AgPS3 in C2/m by r2SCAN + spin-orbit coupling → spin-orbit-induced spin splitting in the valence band 0.00 meV, VB spin-splitting coefficient α 0.00 eV Å, spin-orbit-induced spin splitting in the conduction band 0.00 meV, spin-splitting strength α in the conduction band 0.00 eV Å
Na5YW4O16 in I41/a by r2SCAN + spin-orbit coupling → spin-orbit-induced spin splitting in the valence band 0.00 meV, VB spin-splitting coefficient α 0.00 eV Å, spin-orbit-induced spin splitting in the conduction band 0.00 meV, spin-splitting strength α in the conduction band 0.00 eV Å